Compound; Symmetry; System; Functional; Result
HfPt9Sn2; #123; -; r²SCAN; resistivity times mean free path along worst axis 50.3 ×10⁻¹⁶ Ω m²
ordered YSe0.5S0.5; #166; -; r²SCAN; "nearest neighbours (Y–S) 2.72 Å; nearest neighbours (Y–Se) 2.94 Å"
Na2CdOTe; P4/mmm; -; r²SCAN; "hole mass (in the ab plane) 12 m_e; hole mass (along c) 0.36 m_e"
ruthenium disulphide (RuS2); #58; -; r2SCAN shifted to the HSE06 gap; "refractive index at 589 nm (along a) 4.33; refractive index at 589 nm (along b) 4.09; refractive index at 589 nm (along c) 3.97"
Zr2IrZn; #38; -; r²SCAN; "elastic constant (C44) 30.7 GPa; elastic constant (C55) 82.4 GPa; elastic constant (C66) 94.1 GPa"
NbNi5Ga4; #123; -; r²SCAN; "mean Bader basin volume (Nb) 14.4 Å³; mean Bader basin volume (Ni) 12.4 Å³; mean Bader basin volume (Ga) 11.8 Å³"
ZrTi2Ni2Pd2As4; Pm; -; r²SCAN; "elastic constant (C44) 62.9 GPa; elastic constant (C55) 60.0 GPa; elastic constant (C66) 76.9 GPa; elastic constant (C15) -3.1 GPa; elastic constant (C25) 4.8 GPa; elastic constant (C35) -8.8 GPa"
C20H24N6NiO4; #2; -; r2SCAN+rVV10 shifted to the HSE06 gap; "onset of direct absorption at 1 per μm 2.94 eV; calculated onset above band gap 0.03 eV; onset of direct absorption at 10 per μm 2.94 eV; direct absorption at 589 nm 0.00 per μm; efficiency of an ideal solar cell 0.5 μm thick by direct absorption 2.2 %"
RhPd8Au2; C2/m; -; r²SCAN; "mean Bader basin volume (Rh) 14.7 Å³; mean Bader basin volume (Pd) 15.0 Å³; mean Bader basin volume (Au) 17.0 Å³"
BaRh2P2; I4/mmm; -; r²SCAN; "wavelength (dip in reflectance) 560 nm; reflectance (dip in reflectance) 33 %"
TaNiS3; #11; -; r2SCAN+rVV10; "elastic constant (C44) 15.0 GPa; elastic constant (C55) 10.6 GPa; elastic constant (C66) 36.2 GPa; elastic constant (C15) 4.8 GPa; elastic constant (C25) 4.2 GPa; elastic constant (C35) -2.8 GPa"
Ag2PbSnBr6; #148; -; r2SCAN+rVV10; volume 31 Å³/atom
C12H9ClN4O3; #9; -; r2SCAN+rVV10; calculated least direct gap 2.16 eV
NbPd15Sn4; P4/mmm; -; r²SCAN; "permittivity at 633 nm (ε1) -6.8; permittivity at 633 nm (ε2) 35"
Ca2MgAu2Ga3; Cm; -; r²SCAN; "electrons per atom (filled shells, Au 5d) 9.6; band centre from the Fermi level (filled shells, Au 5d) -5.21 eV; electrons per atom (filled shells, Ga 4s) 1.4; band centre from the Fermi level (filled shells, Ga 4s) -6.25 eV; electrons per atom (filled shells, Ga 4p) 2.8; band centre from the Fermi level (filled shells, Ga 4p) -2.67 eV"
Mn3GeN; I4/mcm; -; r²SCAN; "quadrupole coupling size (N) 0.118 MHz; highest NQR line (N) 0.088 MHz"
Ba2CoF6; I4/mmm; -; r2SCAN+U shifted to the HSE06 gap; "onset of direct absorption at 1 per μm 6.93 eV; calculated onset above band gap 1.92 eV; onset of direct absorption at 10 per μm 7.00 eV; direct absorption at 589 nm 0.00 per μm; efficiency of an ideal solar cell 0.5 μm thick by direct absorption 0.0 %"
SrBi2ZrO6; R3; -; r²SCAN; "quadrupole coupling size (Zr) 28.9 MHz; highest NQR line (Zr) 8.66 MHz"
Rb2CuCl2F2; #71; -; r²SCAN; "electron mass (along a) 2.0 m_e; electron mass (along c) 11 m_e; electron mass (along b) 38 m_e"
Ni3Sb5Te; #10; -; r²SCAN; calculated band gap 0.0 eV
Pd2PtSn4; #166; 119Sn Mössbauer effect; r²SCAN; mean isomer shift against CaSnO3 or SnO2 2.02 mm/s
orthorhombic dicalcium stannide; -; -; r²SCAN; bulk modulus 33 GPa
FeBrCl5; #5; -; r2SCAN+U+rVV10; "nearest neighbours (Fe–Cl) 2.19 Å; nearest neighbours (Br–Cl) 2.38 Å"
Zr2CuAu3Al2; #156; -; r²SCAN; "mean Bader charge (Zr) 1.73 e; mean Bader charge (Cu) -0.79 e; mean Bader charge (Au) -1.88 e; mean Bader charge (Al) 1.48 e"